Simulation summary

Q: What does PBEsol give for Ge5Si2C in Cmm2?
A: The lowest optical phonon frequency at Γ (imaginary shown as negative) is 81.78 1/cm.

Q: What does OFR2 give for Sr₂TaNO₃ in Cmcm, orthorhombic?
A: The volume per atom is 14.7 Å³/atom.

Q: What does BLYP give for Pd2In3 in P-3m1 (-1.2% uniaxial strain along [0001])?
A: The density of states within about 0.2 eV of the Fermi energy is 0.313 states/eV per atom, the energy relative to the unstrained structure is 0.900 meV per atom and the uniaxial stress (+ tensile, − compressive) is -0.942 GPa.

Q: What does r2SCAN+D3(BJ) give for Cu₂TaNbO₆ in C2/m, monoclinic?
A: The E_mix (ref. CuNbO₃ and CuTaO₃, both C2/m) is 3.346 meV per atom.

Q: What does WC give for InGa₂As₂Sb in P3m1, trigonal?
A: The volume per atom is 26.5 Å³/atom.

Task: estimate the HSE06 result for PdAl₂ in Fm3̄m, cubic ((001)-plane biaxial strain: +3.6%, cell clamped out of plane).
Answer: lowest optical phonon frequency at Γ (imaginary shown as negative) 200.9 1/cm

Task: estimate the r2SCAN result for SrCuIn2Ge in I4mm (on the lattice of SrAuIn2Ge).
Answer: lowest optical phonon frequency at Γ (imaginary shown as negative) 71.63 1/cm

Task: estimate the r2SCAN result for thortveitite (scandium disilicate) (uniaxially strained by +1% along [001], zero transverse strain) (remark: without LO-TO splitting).
Answer: top zone-centre optical mode 1151 1/cm

Q: What does PBEsol give for AgAuGa2Se4 in P2/m?
A: The electron effective mass m* is 0.75 mₑ.

Q: What does PBEsol give for Lu₂Zr₂Se₇ in Fd3̄m, cubic?
A: The Voigt–Reuss–Hill shear modulus is 15.90 GPa, the Young's modulus (Voigt–Reuss–Hill average) is 44.35 GPa, the elastic tensor component C11 is 108.0 GPa, the elastic tensor component C12 is 51.24 GPa, the elastic tensor component C44 is 10.56 GPa and the Poisson's ratio (Voigt–Reuss–Hill average) is 0.395.

Task: estimate the r2SCAN+rVV10 result for Sr2IrRhIn4 in Amm2.
Answer: density of states within about 0.2 eV of the Fermi energy 0.490 states/eV per atom

Task: estimate the PBEsol result for Hf₂TiN₂ in R3̄m, rhombohedral.
Answer: elastic tensor component C33 384.6 GPa, elastic tensor component C44 111.9 GPa, ħω_p (directional average) 2.388 eV, ωp (basal plane) 2.119 eV, free-carrier plasma energy in the c direction 2.850 eV and orientation-averaged ρλ product 26.64 10⁻¹⁶ Ω m²

Task: estimate the MVS result for Au₃Sn₆BiSb₂ in C2/m, monoclinic (-1.5% uniaxial deformation along [001]).
Answer: density of states within about 0.4 eV of the Fermi energy 0.406 states/eV per atom

Task: estimate the HSE06 result for ordered Hg₀.₆Zn₀.₄Se in R3m, rhombohedral.
Answer: calculated lowest direct bandgap 0.414 eV

Task: estimate the PBEsol result for Au₃Sn in Pmmn, orthorhombic.
Answer: formation energy -0.08 eV atom⁻¹

Q: What does PET-OMAD-S (machine-learned potential) give for Li₂YSbTe₄ in P2/m, monoclinic?
A: The Voigt–Reuss–Hill shear modulus is 23.48 GPa, the Young's modulus (Voigt–Reuss–Hill average) is 57.37 GPa, the Poisson's ratio (Voigt–Reuss–Hill average) is 0.222, the polycrystalline longitudinal elastic wave velocity vl is 3.437 km/s, the transverse elastic wave velocity in the polycrystal is 2.056 km/s and the θD from elastic constants is 224.5 K.